formula & space group & functional & remark & result \\
\hline
half-Heusler RhTiSb & - & MS2 & - & volume 18.8 Å³/atom \\
SnNiSrN & No. 129 & r2SCAN & - & density ρ 6.291 g cm⁻³; mean nearest-neighbor separation 2.289 angstrom; lattice parameter along the a axis 3.839 angstrom; c-axis length 9.994 angstrom; avg. 1NN shell distance (Sn site) 2.043 angstrom \\
Pb4GeTe5 & I4/mmm & PBEsol & doubtful & average high-frequency dielectric constant 36.09; zero-frequency electronic refractive index (directional average) 6.008 \\
Y4CaBaO8 & No. 216 & MACE-MPA-0 (machine-learned potential) & - & E_form -3.44 eV atom⁻¹ \\